{"formula": "Co₃MnTi₄", "sg": "P4/mmm", "xc": "r²SCAN", "computed band gap [eV]": 0.00}
{"formula": "PtSrBa₃", "sg": "C2/m", "xc": "r²SCAN+rVV10", "remark": "metallic, and in good metals electrons carry most of the heat", "bulk over shear modulus": 2.35, "longitudinal sound speed [km/s]": 2.07, "transverse sound speed [km/s]": 1.08, "mean sound speed [km/s]": 1.21, "Debye temperature [K]": 97, "minimum lattice thermal conductivity [W/(m K)]": 0.17}
{"formula": "Li₂BF₅", "sg": "I4₁/amd", "xc": "r²SCAN", "shear modulus [GPa]": 29.8, "Young's modulus [GPa]": 75.3, "Poisson ratio": 0.26, "density [g/cm³]": 2.51, "hydrostatic bulk modulus [GPa]": 52.6, "universal anisotropy index": 0.09}
{"formula": "YPt3O6", "sg": "Cmmm", "xc": "HSE06", "sizes of the largest moments within atomic spheres (Pt) [μB]": 0.28}